Computed values

Co1 Ni1 Pd1 S4 (space group Imma) by DFT (r2SCAN) -> unscreened plasma energy of free electrons 3.16 eV, lowest plasmon 5.13 eV, sunlight absorbed by an opaque piece 48 %, daylight through a 10 nm film 27 %, width of hyperbolic range 0.00 eV, mean interband ε2 from 800 to 2500 nm 26
Sr2Au3Sn4Ge (space group P-4m2) by DFT (r2SCAN) -> quadrupole coupling size (Ge) 50.0 MHz, highest NQR line (Ge) 8.33 MHz